Simulation summary

Within TASK, a Si substitutional on B in tetragonal Mg3BN3 (P4/mmm) (1 in 8) (remark: doubtful) is found to have a total spin moment ms of the cell of 0.333 Bohr magnetons and a maximum local spin moment of 0.106 Bohr magnetons. Within DFT (LDA), neutral Cl at an interstitial site in triclinic ZnN6 (P1) (28-atom cell) is found to have a total spin moment ms of the cell of 0.999 Bohr magnetons and a maximum local spin moment of 0.192 Bohr magnetons. A neutral vacant Ni site (site 4 of 7) in orthorhombic CoPdNi14 (Amm2) (48-atom cell) was studied in DFT (r2SCAN) (remark: doubtful), where its total spin moment ms of the cell equals 36.99 Bohr magnetons. Within r²SCAN+D3(BJ), neutral antisite S on the In sublattice (site 3 of 4) in monoclinic ordered In0.5Ga0.5S0.125Se0.875 (Cm) (48-atom cell) is found to have a total spin moment ms of the cell of 0.998 Bohr magnetons and a maximum local spin moment of 0.451 Bohr magnetons. Within DFT (r2SCAN), a neutral Sn interstitial in K2CdSn (Cmcm) (32-atom cell) is found to have a total spin moment ms of the cell of 0.000 Bohr magnetons and a maximum local spin moment of 0.000 Bohr magnetons. Within MS1, a Sr substitutional on In in zinc-blende InSb (F-43m) (1 in 16) (remark: doubtful) is found to have a total spin moment ms of the cell of 0.498 Bohr magnetons and a maximum local spin moment of 0.024 Bohr magnetons. Within rMGGAC, a Si substitutional on vanadium in rhombohedral Na3VO3S (R3c) (1 in 4) is found to have a total spin moment ms of the cell of 1 Bohr magnetons and a maximum local spin moment of 0.290 Bohr magnetons. Sn substituting for Al in BeLa3AlS7 (P63) (1 in 4) was studied in r²SCAN+D3(BJ), where its total spin moment ms of the cell equals 1 Bohr magnetons and its maximum local spin moment equals 0.229 Bohr magnetons. Within DFT (r2SCAN), Cd substituting for Tl (site 2 of 2) in LaScTl2Se4 (P2/m) (1 in 8) is found to have a total spin moment ms of the cell of 1 Bohr magnetons and a maximum local spin moment of 0.353 Bohr magnetons. A Zn substitutional on Si in alpha-cristobalite SiO2 (1 in 8) was studied in r²SCAN-L, where its total spin moment ms of the cell equals 2 Bohr magnetons and its maximum local spin moment equals 0.429 Bohr magnetons. A neutral vacant Zn site (site 4 of 4) in rhombohedral ordered ZnS0.75Te0.25 (R3m) (32-atom cell) was studied in DFT-PBEsol (remark: doubtful), where its total spin moment ms of the cell equals 0.220 Bohr magnetons and its maximum local spin moment equals 0.056 Bohr magnetons. Within DFT (r2SCAN), a neutral vacant Ba site in tetragonal BaLa2FeS5 (I4/mcm) (36-atom cell) is found to have a total spin moment ms of the cell of 18 Bohr magnetons and a maximum local spin moment of 3.507 Bohr magnetons. Neutral antisite In on the Cu sublattice in cubic ScCoCuIn (F-43m) (32-atom cell) was studied in DFT-PBEsol (remark: doubtful), where its total spin moment ms of the cell equals 1.811 Bohr magnetons. Within DFT (r2SCAN), a Fe substitutional on Zn in defect chalcopyrite ZnAl2Te4 (1 in 5) is found to have a total spin moment ms of the cell of 4 Bohr magnetons and a maximum local spin moment of 3.368 Bohr magnetons. Within AM05, a neutral In-on-Bi antisite in InBiO4 (P2/c) (24-atom cell) is found to have a total spin moment ms of the cell of 2 Bohr magnetons and a maximum local spin moment of 0.503 Bohr magnetons. A neutral Nb vacancy in Sr2LaNbN4 (Pmn21) (32-atom cell) was studied in DFT (LDA), where its total spin moment ms of the cell equals 5 Bohr magnetons. The neutral Cr self-interstitial in monoclinic KFeCr2O8 (C2/m) (36-atom cell) was studied in DFT (r2SCAN) (remark: not the ground state), where its total spin moment ms of the cell equals 17 Bohr magnetons and its maximum local spin moment equals 3.841 Bohr magnetons. Within AM05, a Ru substitutional on Al in chalcopyrite AgAlTe2 (1 in 10) is found to have a total spin moment ms of the cell of 1 Bohr magnetons and a maximum local spin moment of 0.696 Bohr magnetons. Within DFT (r2SCAN), an O substitutional on F (next to 1 Hf and 1 Li) in tetragonal Li2CaHfF8 (I-4) (1 in 32) is found to have a total spin moment ms of the cell of 1 Bohr magnetons and a maximum local spin moment of 0.819 Bohr magnetons. Within r²SCAN+D3(BJ)-ATM, a Cd substitutional on Sn in ilmenite ZnSnO3 (12.5% Cd) is found to have a total spin moment ms of the cell of 2 Bohr magnetons and a maximum local spin moment of 0.246 Bohr magnetons. Neutral antisite C on the N sublattice in orthorhombic C3N (Cmmm) (32-atom cell) was studied in rVV10 (remark: doubtful: the moment doesn't fit the electron count, so bands are partly filled on this k-mesh), where its total spin moment ms of the cell equals 0.527 Bohr magnetons and its maximum local spin moment equals 0.091 Bohr magnetons. Neutral H at an interstitial site in rhombohedral Ca3UO6 (R-3) (40-atom cell) was studied in PBEsol+SOC (remark: doubtful: the moment doesn't fit the electron count, so bands are partly filled on this k-mesh), where its total spin moment ms of the cell equals 0.766 Bohr magnetons, its maximum local spin moment equals 0.383 Bohr magnetons and its largest magnitude of the atomic orbital moment μL equals 0.286 Bohr magnetons. Within DFT-PBEsol, As substituting for Se (site 2 of 3) in Cs2La2SSe3 (P3m1) (16.7% As) is found to have a total spin moment ms of the cell of 0.930 Bohr magnetons and a maximum local spin moment of 0.570 Bohr magnetons. A Pt substitutional on Al in chalcopyrite AgAlS2 (1 in 10) was studied in DFT (LDA), where its total spin moment ms of the cell equals 3 Bohr magnetons and its maximum local spin moment equals 1.017 Bohr magnetons.